First-principles data

## amorphous In-Zn-O with In:Zn = 1:3, In atom (bonded to 6 O; 2.66 Å from the defect) at an O vacancy holding one H (charge -1; as H on metal; the missing O was bonded to 1 In and 3 Zn; nearest metals Zn at 1.3 Å, In at 2.0 Å, Zn at 2.1 Å, Zn at 2.3 Å and Zn at 3.1 Å)
r²SCAN results
remark: not checked against measurements; a learned potential made the glass; it may ionize in a larger cell; metals trap two of the electrons, and in HSE06 such forms are almost never as stable as charge +1; without the cell's charged background, about 0.2 eV higher per unit of positive charge; with the core hole its sign may differ
initial-state indium 1s core-electron binding energy minus its mean value in the film without defects: 0.20 eV
In 1s binding energy shift in the initial-state approximation, relative to the same atom without the defect: 0.11 eV

## gaseous GaMe(nBu), name: butyl(methyl)gallium
G0W0@ωB97X-D3(BJ)//ωB97X-D3(BJ) results
remark: not checked against measurements
negative of the energy of occupied level 1 relative to vacuum, counted from the highest, degenerate levels grouped: 6.8 eV
negative of the energy of occupied level 2 relative to vacuum, counted from the highest, degenerate levels grouped: 9.1 eV
negative of the energy of occupied level 3 relative to vacuum, counted from the highest, degenerate levels grouped: 9.6 eV
negative of the energy of occupied level 4 relative to vacuum, counted from the highest, degenerate levels grouped: 11.9 eV
negative of the energy of occupied level 5 relative to vacuum, counted from the highest, degenerate levels grouped: 12.2 eV
negative of the energy of occupied level 6 relative to vacuum, counted from the highest, degenerate levels grouped: 12.9 eV

## single vanadium atom on the (0001) face of titanium
transition-state theory on PBEsol results
remark: the same calculation in r2SCAN+rVV10 missed its lab check on barriers; the program warned about an electronic state; only a scale, as the barrier is under 3 kT
single-path hopping rate in the most favorable direction at 25 °C: 1.9e+11 s⁻¹
single-path hopping rate in the most favorable direction at 100 °C: 3.1e+11 s⁻¹
single-path hopping rate in the most favorable direction at 250 °C: 5.3e+11 s⁻¹
single-path hopping rate in the most favorable direction at 400 °C: 7.2e+11 s⁻¹

## Zn at the Σ9 (114)[1-10] symmetric tilt grain boundary in fcc Ir, substituting for Ir 2.7 Å from the boundary plane, one solute atom per 1.25 nm²
r²SCAN results
remark: this method missed its lab check
solute segregation energy, referenced to a substitutional site in bulk Ir (negative values favour segregation): -0.31 eV

## fluorine-terminated m-HfO2(-111) with a F surface density of 18.3 nm⁻², reaction Hf* + 4 F* + 2 HCOOH(g) → Hf vacancy + HfF2(HCOO)2(g) + 2 HF(g) at a top Hf atom (originally bonded to 6 F; already out on the surface, 6.3 Å from its lattice site), rebuilt surface geometry, in-plane cell area 1.31 nm²
ωB97M-V//r²SCAN+rVV10 results
remark: r2SCAN+rVV10 missed its lab check on which materials etch; the surface has many rebuilt forms, and lower ones may exist; the surface is metastable, as it has a lower form
total reaction energy per atom removed: 2.81 eV

## ruthenium aluminide (RuAl) [No. 221], randomly distributed Rh_Ru substitutional defects, 25.0 defects per 100 lattice sites, i.e. 50% of the Ru sublattice
LDA on PBEsol geometries results
density of states at the Fermi level: 0.41 states/(eV atom)

## clean GaN(10-10) surface, surface Ga atom (bonded to 3 N, and to Cl of the adsorbate; 0.1 Å below the adsorbate-free surface's top heavy atom; one of 2 alike) beside reacted Si2Cl6 (split into Cl4Si2 (on Ga and N) and 2 × Cl (on Ga)), coverage 1.01 × 10¹⁴ cm⁻²
PBEsol ΔSCF on r²SCAN+rVV10 geometries results
remark: its lab check passed, but had no case like this; its calibration, in a metal, may not carry over; other products may be lower
Ga 2p3/2 core-level binding energy (CLBE, from the surface's pre-adsorption vacuum level, aligned to one measured peak): 1122.62 eV

## 4H-SiC(0001) surface with 1 ML OH (one per outermost Si atom), ordered monolayer of the silanetriol C6H8O3Si (O-H* + R-Si(OH)3 → O-Si(OH)2R* + H2O, R = phenyl)
r²SCAN+rVV10 on rev-vdW-DF2 geometries results
remark: not checked against measurements; on the hexagonally stacked one of this polytype's two terraces; the silanes aren't cross-linked; a small difference, which magnifies errors
differential reaction energy per molecule from 3.49 to 4.07 molecules/nm² (negative = favorable): 1.0 eV
differential reaction energy per molecule from 4.07 to 4.88 molecules/nm² (negative = favorable): 3.4 eV

## Si(100)-(2×1), with one OH and one H on each dimer, and every OH on the same side of the row, C atom (in CH2O; bonded to 2 H and O, and to Si of the surface) of reacted HCHO (inserted into a surface Si-Si bond), coverage 0.85 per nm²
PBEsol ΔSCF on r²SCAN+rVV10 geometries results
remark: the surface is metastable, as it has a lower form; other products may be lower
C 1s core-level binding energy (CLBE, from the surface's pre-adsorption vacuum level, aligned to one measured peak): 290.16 eV

## HfO2 [Pca21], Mg on Hf's site next to Si on Hf's site, charge -3, spin 1/2, about C1 symmetry, nucleus: Si with 3 O at 1.67 to 1.70 Å, part of the defect and with the most spin
DD-PBE0 on HSE06 geometries results
remark: the electron may be partly the host's own
spin-up minus spin-down electron count in the atom's Voronoi cell: 0.603 electrons

## MFM capacitor at V = 0 (film: Pca21 Hf0.5Zr0.5O2 (001), both electrodes: VN (111) with V termination), 8-cation-layer ordered-alloy film, NaCl-type VN coherently strained to it, single domain, atomically abrupt interfaces, cubic fluorite as the polarization reference
r²SCAN+rVV10 results
remark: this method missed its lab check; includes any change in the interface's bonding
ΔΦ_B for electrons (P away from electrode − P toward electrode): -0.48 eV
screening length λ_eff: -0.035 Å

## Si–O bond cleavage in water of the SiON model cluster Si(NH2)2(OH)–OSiH3 by HF with added H3PO4, 3 additional explicit water molecules, 1 M preassociated etchant, associative pathway
ωB97M-V/C-PCM//B3LYP-D4 results
remark: this method missed its lab check; in ωB97M-V/SMD it lies below a neighboring minimum, so is no barrier from that side
relative Gibbs energy of TS4 (hydrogen transfer, 25 °C, separated reactants taken as zero): -65.6 kJ mol⁻¹
ΔG(TS5) vs. separated reactants (H transfer, 25 °C): -60.7 kJ mol⁻¹

## AlN(10-10), otherwise clean, reaction NH3(g) + Cl* → NH2* + HCl(g) (exchange with a surface group; the molecule's H atom bonds to the surface group's Cl atom, and the rest of the molecule stays on the surface) at a surface Al atom, an adjacent nitrogen terminated by hydrogen, lateral cell area 1.23 nm²
r²SCAN+rVV10 results
zero-point vibrational energy (ZPVE) correction to the barrier from the adsorbed state: -0.17 eV
zero-point energy correction to the transition-state energy relative to the separated reactants: -0.04 eV
ZPE correction to the pre-reaction adsorption energy: 0.13 eV
ΔE_ZPE of reaction, separated products minus separated reactants: -0.11 eV

## a-InGaZnO4 cooled at a rate of 270 × 10¹² K/s, O atom (bonded to 1 In and 2 Ga; 2.39 Å from the defect) at an O vacancy with one H 3.0 Å away (charge -1; as H on metal; the missing O was bonded to 1 In, 1 Ga and 1 Zn; the metals nearest to the vacant site are Zn at 1.6 Å, In at 2.0 Å, Ga at 2.5 Å, Zn at 3.1 Å and Zn at 3.5 Å)
LAK on r²SCAN geometries results
remark: such values missed their lab check; a learned potential made the glass; it may ionize in a larger cell; metals trap two of the electrons, and in HSE06 such forms are almost never as stable as charge +1; includes a lasting rearrangement of the glass
NQCC C_Q for ¹⁷O: 5.71 MHz

## ordered In0.5Al0.5P [No. 115], Pd at an interstitial site, using elemental reference phases for the atomic chemical potentials
rev-vdW-DF2 with HSE06 band edges results
remark: a lower state may be missing; not checked against measurements
defect formation energy at mid-gap: 0.69 eV
defect charge state q (E_F at midgap): 0.00 e

## monoclinic-phase (001) HfO2 on top of a-SiO2, O vacancy (charge +2; 5.9 Å into the monoclinic HfO2 from the interface; nearest its centre are O at 2.1 Å, Hf at 2.3 Å and Hf at 2.3 Å) in a stack
PBEsol on HSE06 geometries results
remark: atoms' shifts narrowly missed their lab check; one small model of the interface
initial-state Hf 4f BE shift due to the defect for the atom with the lower of 2 distinct values 3.6 Å from its center: 0.33 eV
defect-induced Hf 4f XPS binding energy shift in the initial-state approximation for the one atom of the higher-valued of 2 types located 3.6 Å from the center of the defect: 0.44 eV
initial-state shift in the 1s binding energy of one oxygen atom caused by the defect centered 3.6 Å away: 0.41 eV
initial-state shift in the 1s binding energy of one oxygen atom caused by the defect centered 3.7 Å away: 0.25 eV